First-principles data

1. OH-terminated SiO₂(101) (α-cristobalite, single silanols, 4.9 OH nm⁻²), etch step (*CH2)SiF2(CH3) + HF(g) + NH3(g) → *CH3 + NH3(g) + SiF3(CH3)(g) (HF breaking the last Si-C back bond, with NH3 as the proton's relay), 1.63 nm² cell: r²SCAN+rVV10 C–H distance of the newly created bond at the product geometry 1.09 Å